At the r2SCAN+rVV10 level, a top Zr atom (originally bonded to 6 F) carrying 3 C2H5 (the surface has 3 F fewer) on ZrF4 (β polymorph), (-111) surface (A = 1.80 nm² per surface cell) shows a Bader charge of the Zr atom of 2.29 e, a total Bader charge of the ligands of -1.41 e, an outward displacement of the Zr atom of 1.55 Å, a length of the Zr atom's shortest bond to the surface of 2.24 Å and a number of the Zr atom's remaining bonds to the surface of 3. At the r2SCAN+rVV10 level, a top Zr atom (originally bonded to 6 F; already out on the surface, 6.4 Å from its lattice site) carrying 4 CF3COO (the surface has 4 F fewer) on F-covered monoclinic ZrO2(-111), 18.0 F atoms/nm² (restructured surface, 1.33 nm² supercell) (remark: crowded by its periodic images; includes a rearrangement of the surface; the surface has many rebuilt forms, and lower ones may exist; the surface is metastable, as it has a lower form) shows a Bader charge of the Zr atom of 2.86 e, a total Bader charge of the ligands of -2.84 e, an outward displacement of the Zr atom of -0.42 Å, a length of the Zr atom's shortest bond to the surface of 2.13 Å and a number of the Zr atom's remaining bonds to the surface of 2.